barium indium germanide (BaIn4Ge2) (space group P42/mnm), Sn_Ge center, 1-in-8 replacement; r2SCAN+SOC; electronic density of states near the Fermi level (within about 0.4 eV) 0.446 states/eV per atom